Computed values

Within HSE, Mo2N (P-31m) is found to have an E_f of -0.24 eV atom⁻¹. As measured, Mo2N (phase not stated) has a formation enthalpy of -19.5 kcal/mol (298.15 K, combustion calorimetry). Within GGA-PBEsol, AgLiIn2Se4 (I-4) is found to have a lowest zone-center optical phonon frequency (negative if imaginary) of 38.45 cm⁻¹. MoS3 (Pbcn) was studied in GGA-PBEsol, where its lowest zone-center optical phonon frequency (negative if imaginary) equals 13.32 cm⁻¹. InAl2GaAs2Sb2 (Pm) (-0.75% biaxial strain in the (010) plane) was studied in PET-OMAD-S (machine-learned potential), where its ΔE vs. the undeformed cell equals 0.959 meV/atom and its mean in-plane stress (negative in compression) equals -0.760 GPa.